Simulation summary

LDA run on Ti2NbN3 (space group P-3m1), biaxially strained by -1.2% in the (0001) plane finished: theoretical energy gap = 0.0 eV
GFN1-xTB (tight binding) run on Mo3ReS8 (space group Pmm2), biaxially strained by -1% in the (010) plane (remark: doubtful: it relaxed to a cell whose proportions differ from the given one's by over 8%) finished: electronic density of states near the Fermi level (within about 0.4 eV) = 0.264 states/eV per atom, ΔE vs. the undeformed cell = 2.050 meV/atom, average in-plane stress (σxx + σyy)/2 (tensile > 0) = -1.838 GPa